Crystal	System	Functional	Remark	Result
TiN (100), bare	reaction RuO4 → RuO3* + O* at a full inhibitor layer of 1,3-dimethylimidazol-2-ylidene (bound by IMe → C5H7N2* + ½ H2; 3.4 per nm²), surface cell area 1.78 nm², p = 10 Pa	transition-state theory on optB88-vdW//r²SCAN+rVV10	not checked against measurements; from a constrained structure, not a true saddle; its electronic state is in doubt; other bonds change too; with estimated vibrations	log10(k_rev/s⁻¹) at 250 °C 6.7; log10 of the reaction probability per impingement at T = 250 °C 0.0
bare W(110)	reaction HfCp2Me2 → Hf(C5H5)2Me* + Me* (HfCp2Me2 = bis(cyclopentadienyl)dimethylhafnium) at a full inhibitor layer of ethanol (bound by EtOH → C2H5O* + ½ H2; 6.7 per nm²), less one molecule per cell,, 1.48 nm² cell, gas at 10 Pa	transition-state theory on r²SCAN+rVV10	not checked against measurements; a product has no bond to the surface, and might desorb; an unconfirmed saddle; the reference layer relaxed to a lower form; with estimated vibrations	log10(k_rev/s⁻¹) at 250 °C 0.4
clean (0001) surface of ruthenium	reaction Hf(NMe2)4 → C8H23HfN4* + H* (by C-H scission; Hf(NMe2)4 = tetrakis(dimethylamido)hafnium) at a full inhibitor layer of ethanethiol (bound by EtSH → C2H5S* + ½ H2; 6.3 per nm²), surface cell area 1.57 nm², p = 10 Pa	transition-state theory on rev-vdW-DF2//r²SCAN+rVV10	not checked against measurements; a product has no bond to the surface, and might desorb; with estimated vibrations	log10(k_rev/s⁻¹) at 250 °C -1.7
bare Mo(110)	reaction Hf(MeCp)2Me(OMe) → Hf(MeCp)2Me* + OMe* (Hf(MeCp)2Me(OMe) = methoxo(methyl)bis(methylcyclopentadienyl)hafnium), 1.12 nm² cell, gas at 10 Pa	transition-state theory on optB88-vdW//r²SCAN+rVV10	r2SCAN+rVV10 missed its lab check on sticking probabilities; a higher saddle may lie on the way; crowded by its periodic images; other bonds change too	log10(k_rev/s⁻¹) at 250 °C 3.5